Simulation summary

Formula & Symmetry & Case & Method & Remark & Result \\
\hline
low-density amorphous InGaZnO$_4$ (4.75 g/cm³) with one O atom replaced by N & - & parent site O, CN = 3: Zn 2.06 Å, In 2.07 Å, In 2.09 Å, Fermi level: CBM, references: ½N$_2$, ½O$_2$ & HSE06 (relaxed in HSE06) & a learned potential made the glass; not checked against measurements, and a related check on crystals missed; one site in one model & formation energy (charge +1) 5.28 eV; formation energy (charge 0) 4.19 eV; formation energy (charge -1) 3.50 eV \\
monoclinic HfO2 & P21/c & Ta on Hf's site, charge 0, spin 1/2, about C1 symmetry, nucleus: Hf with 7 O at 2.04 to 2.26 Å, 3.29 Å from the atom with the most spin & hybrid DFT (HSE06) & - & net spin on the atom (in its Voronoi cell) 0.001 electrons \\
4H-silicon carbide & - & interstitial H atom paired with C-site N, C_k site, net magnetic moment 0 μB when the charge is +2 and 1 μB when it is +1 & HISS + one-dimensional multiphonon theory with HSE06 coupling & it has rearranged away from the named sites; one charge is never the lowest (negative U); the pair isn't bound at some charges; one vibration describes it poorly; such values missed their lab check badly, and real capture can be far faster & direct multiphonon capture cross-section at 300 K (hole capture at charge +1) 1.6e-19 cm² \\
tantalum disilicide & #180 & Co diffusion by exchange with a vacancy, substitutional on the Ta site, paired with a Ta vacancy, chemical potentials limited by the elemental phases or spontaneous vacancy formation, competing compounds neglected & DFT (r2SCAN) & this method missed its lab check; an upper bound; a lower path may be missing; diffusion in real samples may be far faster & activation energy of diffusion with equilibrium vacancies (Ta-rich) 8.59 eV; activation energy of diffusion with equilibrium vacancies (Si-rich) 7.21 eV \\
Si(100)-(2×1), with one H on each dimer atom & - & reaction Si-H* + MoOF4 → Si-F* + MoHOF3, 1.18 nm² cell, gas at 10 Pa & transition-state theory on r2SCAN+rVV10 & not checked against measurements & Arrhenius activation energy of desorption of the gaseous product (250 °C) 0.40 eV; log10 of the prefactor of desorption of the gaseous product in s⁻¹ (250 °C) 16.9; log10 of the rate constant of desorption of the gaseous product in s⁻¹ (250 °C) 13.0 \\
Pca2₁ HfO$_2$ with 6.25% Gd on cation sites, compensated by vacancies on 1.56% of O sites & - & (111) film with ε$_{xx}$ = ε$_{yy}$ = -2% in the film plane, one quasirandom Hf$_{30}$Gd$_2$O$_{63}$ supercell, monodomain, index 1 for the long axis, index 3 for the polarization direction relative to fluorite & r2SCAN+rVV10 & not checked against measurements & piezoelectric constant e33 -1.72 C/m²; piezoelectric constant e31 -1.02 C/m²; piezoelectric constant e32 -1.50 C/m²; piezoelectric constant e15 -0.12 C/m²; piezoelectric constant e24 0.69 C/m² \\
a single Co adatom on Os(0001) & - & - & r2SCAN+rVV10 & this method missed its lab check on metal adatoms & adsorption energy from the free atom (negative if bound) -4.336 eV \\
gaseous CHCCHO & - & 10 Pa diluted in 100 Pa N$_2$ & unimolecular rate theory on ωB97M(2)//PBE0-D3(BJ) & the same calculation in ωB97M-V missed its lab check on main-group rates; faster routes may be missing & log10 of an upper bound on the total one-step unimolecular decomposition rate in s⁻¹ (100 °C) -36.2; log10 of an upper bound on the total one-step unimolecular decomposition rate in s⁻¹ (200 °C) -25.3; log10 of an upper bound on the total one-step unimolecular decomposition rate in s⁻¹ (300 °C) -18.3; log10 of an upper bound on the total one-step unimolecular decomposition rate in s⁻¹ (400 °C) -13.5 \\
non-crystalline In–Ga–Zn oxide with [In]:[Ga]:[Zn] = 1:3:6 & - & H atom (neighbours Zn at 1.81 Å (which has 4 O); nearest O at 2.33 and 2.39 Å) with the most spin in its sphere at interstitial H (charge 0; as H on metal; nearest metals Zn at 1.8 Å, Zn at 2.4 Å, Ga at 2.7 Å, Ga at 2.8 Å and In at 3.3 Å) & LAK on r2SCAN geometries & a learned potential made the glass; the structure isn't a minimum in HSE06; this form is never the stable one in HSE06 & isotropic ¹H hyperfine coupling 1034 MHz; principal ¹H hyperfine value (smallest in size) 1032 MHz; principal ¹H hyperfine value (middle in size) 1035 MHz; principal ¹H hyperfine value (largest in size) 1037 MHz \\
otherwise H-covered Si(001)-(2×1) with SB steps (rebonded) & - & reaction Br* + H* → HBr(g) (recombinative desorption) at the two atoms of the upper terrace's last dimer (Ge-Br and Ge-H), 4.73 nm² supercell & HSE06-D3(BJ)//r2SCAN+rVV10 & r2SCAN+rVV10 missed its lab check on barriers; a lower path may exist; the saddle may be that of another motion & activation barrier 2.02 eV; reverse barrier (from the adsorbed products) 0.02 eV; overall barrier (largest rise from any state to a later one, desorption included) 2.36 eV \\
the reaction SiH2CH3* → SiHCH3* + H* on Si-terminated Mo3Si(110) & - & - & rev-vdW-DF2 & this method missed its lab check; the top lies below the separated reactants or products & activation barrier from the adsorbed reactant 0.09 eV \\
the reaction cyclo[CH2CH2CHCHCH]* → CpH* + H* on Co/Si-terminated CoSi(100) & - & - & harmonic transition-state theory on r2SCAN+rVV10//rev-vdW-DF2 & the same calculation in rev-vdW-DF2 missed its lab check on barriers; the slab's lower magnetic state isn't used & log10 of the forward rate constant in s⁻¹ (200 °C) 4.2; log10 of the forward rate constant in s⁻¹ (300 °C) 5.6; log10 of the forward rate constant in s⁻¹ (400 °C) 6.7; log10 of the backward rate constant in s⁻¹ (300 °C, per site at unit coverages) 8.6 \\
w-aluminum nitride & - & N-site Si, total magnetic moment 3 μB for q = +2 and 2 μB for q = +1 & hybrid DFT (HSE06) & the spin is unsure; such energies were too low in their lab check & vertical emission energy if radiative (electron capture at charge +2) 3.18 eV; vertical photoionization energy (electron release from charge +1) 4.64 eV; vertical emission energy if radiative (hole capture at charge +1) 0.95 eV; vertical photoionization energy (hole release from charge +2) 2.42 eV \\
zirconium trialuminide & #139 & vacant Zr site, D0_23 structure & RPBE + dilute-defect thermodynamics & not checked against measurements & effective formation energy at low temperature (stoichiometric crystal) 1.42 eV \\
dissociation of adsorbed HI into adsorbed H and I on Mo(111) & - & - & rev-vdW-DF2 & not checked against measurements & reaction energy (each species adsorbed separately) -2.42 eV \\
Ir(CH$_2$CHCH$_2$)(CO)$_3$ adsorbate on Ir(111) & - & - & optB88-vdW//rev-vdW-DF2 & the same calculation in rev-vdW-DF2 missed its lab check; a bond is so stretched that an adsorbate may be little more than its pieces; a ligand is bound by another atom than usual; some starts fell apart, so it may be short-lived & adsorption energy (negative if bound) -3.78 eV; formation energy (against Ir(s), CH4(g), H2O(g) and H2(g)) 5.60 eV \\
metallic rhodium & #225 & Sn_Rh at the unstable stacking fault along the 1/6[11$\bar{2}$] slip path on (111) & DFT (r2SCAN) & - & Bader charge of Sn (on the site nearest the fault plane) 0.88 e; distance from Sn to its nearest atom (on the site nearest the fault plane) 2.678 Å; Bader charge of Sn (far from the fault) 0.90 e; distance from Sn to its nearest atom (far from the fault) 2.723 Å; relaxation volume (far from the fault) 5.4 Å³ \\
MoS$_2$ (monolayer) & - & one impact of a neutral 25 eV H atom, incident along the normal, on a line that passes 1.44 Å from S at the top and 1.89 Å from S at the top, slab at 0 K & PBEsol molecular dynamics & not checked against measurements; one trajectory, not a mean & kinetic energy of the transmitted H 25.01 eV; share of its energy that the transmitted H keeps 100 % \\
reaction TiCpCl3* + SiI3* → TiCpCl2* + SiClI3* on Si-terminated C54-TiSi2(111) & - & - & r2SCAN+rVV10//rev-vdW-DF2 & the same calculation in rev-vdW-DF2 missed its lab check; DFT didn't follow the whole path; further bonds break past the saddle & activation barrier from the separately adsorbed reactants 0.86 eV \\
α-quartz SiO2 & P3221 & interstitial Ir, charge +1, spin 1, about C2 symmetry, nucleus: Si with 4 O at 1.60 to 1.63 Å, 3.4 Å from the atom with the most spin, mean of 2 alike & DD-PBE0 on HSE06 geometries & the isotropic part lacks core polarization & isotropic ²⁹Si hyperfine coupling a 1.19 MHz; axial ²⁹Si hyperfine coupling b (A∥ = a + 2b) -0.36 MHz \\
Σ55 (756)[11-2] symmetric tilt grain boundary in fcc Cu & - & - & DFT (PBEsol) & not checked against measurements & work of separation 2.82 J/m² \\
non-crystalline In–Ga–Zn oxide with [In]:[Ga]:[Zn] = 3:1:2 & - & Ga atom (neighbours O at 1.83, 1.83, 1.88 and 1.90 Å; nearest metal In at 3.01 Å), pristine, quenched model 7 & HSE06 ΔSCF on r2SCAN geometries & not checked against measurements; a learned potential made the glass & core-level Ga 2p binding-energy shift (relative to its element's mean in the defect-free film) 0.02 eV \\
the gas-phase reaction Ir(hfac)(CO)2 + NH3 → Ir(NH2)(CO)2 + Hhfac & - & hfac: hexafluoroacetylacetonato & r2SCAN-D4//PBE0-D3(BJ) & not checked against measurements & reaction enthalpy at 298 K 132.4 kJ/mol \\
the gas-phase dissociative ionization e⁻ + SiCl(OH)3 → SiCl(OH)2⁺ + OH + 2 e⁻ & - & - & r2SCAN-D4//ωB97X-D3(BJ) & not checked against measurements & thermochemical threshold energy at 0 K 12.78 eV \\